DFT results

Q: What does PBEsol give for the (001) facet of YNiO3 (yttrium nickelate) (Pnma) (7.7 Å film)?
A: The CBM depth below vacuum is 5.41 eV.

Task: estimate the vdW-DF-cx result for a (110)-oriented rock-salt indium(III) arsenide surface (16.0 Å film).
Answer: WF 4.71 eV
In the lab, InAs (F-43m) shows a work function of 4.9 eV (single crystal, (110) face, cleaved facet).

Q: What does r²SCAN give for the (010) surface of CaPdGe (P21/c) (8.6 Å film)?
A: The γ_surf is 1.13 J m-2.

Task: estimate the HSE06 result for BaPd4B (Pnma).
Answer: density of states within about 0.4 eV of the Fermi energy 0.230 states/eV per atom

Task: estimate the HSE06 result for a (110)-oriented CoPtNi3Al3 surface (P4mm) (10.0 Å film).
Answer: WF 4.87 eV

Q: What does HSE06 give for a (010)-oriented Sr2Pt2InSn3 surface (Cm) (6.6 Å film)?
A: The WF is 3.72 eV.

Task: estimate the PBEsol result for RbNpCuS3 (Cmcm).
Answer: magnetic moment 0.50 μB/atom

Q: What does r²SCAN give for neutral antisite Sb on the B sublattice (next to 3 P and 1 Sb) in GaB2P2Sb (P3m1) (24-atom cell)?
A: The mean outward NN displacement Δr around the defect is 0.398 Å and the largest displacement magnitude among host-lattice atoms is 0.456 Å.

Task: estimate the rVV10 result for a sheet of Hf2TaS3Te3 (Cm) (1 layer).
Answer: formation energy per atom -0.92 eV atom⁻¹

Q: What does r²SCAN give for neutral antisite In on the Pt sublattice in Y2Pt2In3 (C2/m) (28-atom cell)?
A: The density of states within about 0.4 eV of the Fermi energy is 0.523 states/eV per atom.

Q: What does N12 give for a neutral Se-site vacancy (site 3 of 4) in ZrPtSe2Te2 (P3m1) (36-atom cell, from the pure elements) (remark: doubtful: it includes the strain energy of another functional's geometry)?
A: The energy of formation is 2.45 eV.

Q: What does PBEsol+D3(BJ) give for a neutral O-site vacancy (site 2 of 4) in SiP2O7 (silicon diphosphate) (P21/c) (40-atom cell)?
A: The calculated maximum bandgap in the neighbourhood of the Fermi energy is 3.942 eV and the calculated energy gap between occupied and unoccupied states is 3.942 eV.

Q: What does sX-LDA give for CsBr2 (I4/mmm)?
A: The calculated lowest direct band-gap energy E_dir is 2.969 eV.

Task: estimate the r²SCAN result for a S dopant on a Te site in LiCu3TiTe4 (P-43m) (1 in 16).
Answer: lattice constant a 6.047 Å, mean dopant-site bond length (CN = 5) 2.360 Å and relative change in volume per atom -1.939 %

Q: What does HSE06 give for a Nb dopant on a Ta site in TaIr2 (Pnma) (1 in 8)?
A: The density of states within about 0.4 eV of the Fermi energy is 0.345 states/eV per atom.

Q: What does r²SCAN give for an Au dopant on a Mo site in WC-type molybdenum monocarbide (1 in 18)?
A: The lattice constant a is 2.923 Å, the lattice parameter c is 2.821 Å, the mean dopant-site bond length (CN = 6) is 2.342 Å and the relative change in volume per atom is 0.935 %.

Task: estimate the r²SCAN result for TiRh4Zn2Ga (P4/mmm).
Answer: cell volume per atom 13.6 Å³/atom

Q: What does PBEsol give for a neutral Pb-site vacancy (site 1 of 7) in Pb7SSe2Te4 (P1) (28-atom cell, from the pure elements)?
A: The energy of formation is 1.94 eV.

Task: estimate the HSE06 result for a Cu dopant on an Au site in Pt6AuSn (P4/mmm) (1 in 4).
Answer: substitution energy E_sub -0.66 eV

Q: What does PET-OMat-S (machine-learned potential) give for a (100)-oriented Au4Cu4In surface (I4/m) (4.0 Å film)?
A: The γ_surf is 1.09 J m-2.

Task: estimate the r²SCAN result for a neutral In-site vacancy (site 1 of 2) in In2Ga6N7As (P3m1) (48-atom cell).
Answer: mean outward NN displacement Δr around the defect 0.082 Å and largest displacement magnitude among host-lattice atoms 0.102 Å

Task: estimate the r²SCAN result for a (110)-oriented SrMg2Au surface (Cmcm) (4.1 Å film).
Answer: density of states within about 0.2 eV of the Fermi energy 0.560 states/eV per atom

Task: estimate the MACE-MPA-0 (machine-learned potential) result for Ca2ScTaO6 (Fm-3m).
Answer: formation energy per atom -3.24 eV atom⁻¹

Task: estimate the SevenNet-l3i5 (machine-learned potential) result for Mg4Te3SO16 (P-43m).
Answer: cell volume per atom 25.3 Å³/atom